Calculated properties

PBEsol predicts that a neutral Ag-on-Bi antisite in Cs4Ag2PBi (space group Amm2) (32-atom cell) has a calculated ε(lowest unoccupied) − ε(highest occupied) of 0.342 eV. PET-OMat-S (machine-learned potential) gives CaLa2Ag3Au3 (space group P-62m) an aggregate shear-wave velocity V_S of 1.122 km/s and a θ_D from the mean sound velocity of 130.2 K.